Computed values

At the r2SCAN+rVV10//rev-vdW-DF2 level, the reaction H2* → 2 H* on Ru(10-15) precovered with 2.4 (EtCp) per nm² (1.69 nm² cell) (remark: the same calculation in rev-vdW-DF2 missed its lab check on clean surfaces' barriers; it may split as it lands) shows a forward barrier Ea,fwd, referenced to the adsorbed reactant of 0.02 eV.
At the r2SCAN+rVV10//rev-vdW-DF2 level, the reaction AlO* → Al* + O* on Mo(110) (remark: the same calculation in rev-vdW-DF2 missed its lab check; the saddle has no imaginary mode on a rigid slab) shows a forward barrier Ea,fwd, referenced to the adsorbed reactant of 0.23 eV.